Task: estimate the DFT-r2SCAN result for YAgPb (P-62m).
Answer: ΔHf -0.50 eV atom⁻¹